Computed values

Formula; Space group; System; Theory; Result
tetragonal Ga4SnSb2Se; #121; -; optB86b-vdW; formation energy -0.16 eV/atom
orthorhombic iron nickel silicide FeNiSi; #62; -; r2SCAN meta-GGA; volume 11.1 Å³/atom
rhombohedral Li3Au2In3 intermetallic; #160; -; r2SCAN+rVV10; magnetic moment 0.00 μB/atom
tetragonal sodium gallium telluride NaGaTe2; #140; -; r2SCAN+rVV10; "shear modulus 10 GPa; Young's modulus 28 GPa"
rhombohedral gadolinium yttrium oxide Gd3YO6; #148; -; r2SCAN meta-GGA; "largest atomic moment 6.84 μB; magnetisation 0.00 T; lead of parallel spins over the best other order -4 meV per magnetic atom"
tetragonal yttrium molybdenum oxide Y2MoO6; #136; -; r2SCAN meta-GGA; magnetic moment 0.00 μB/atom
orthorhombic iron cobalt silicide FeCoSi; #62; -; r2SCAN meta-GGA; bulk modulus 187 GPa
orthorhombic Fe3Pt4Al intermetallic; #47; (111) slab; r2SCAN meta-GGA; surface energy 1.86 J/m2
tetragonal strontium gold silicide SrAu3Si; #129; -; r2SCAN meta-GGA; magnetic moment 0.00 μB/atom
G-phase Nb6Co16Ge7; -; -; r2SCAN meta-GGA; "shear modulus 111 GPa; Young's modulus 283 GPa"
orthorhombic lead tin oxide PbSnO4; #65; -; the RPA on formation and cohesion (on r2SCAN's orbitals); cohesive energy by the RPA 4.11 eV per atom
cubic AgAsF6; #225; -; r2SCAN meta-GGA; "density 3.40 g/cm³; energy above competing phases 25 meV/atom; cohesive energy 3.43 eV/atom"